First-principles data

We ran HSE06 on Pd2ZnSi2 (#12) and found that its volume is 16.0 Å³/atom.
We ran rVV10 on a sheet of ZrTiI4 (Cm) (2 layers) and found that its cleavage energy is 0.34 J/m2.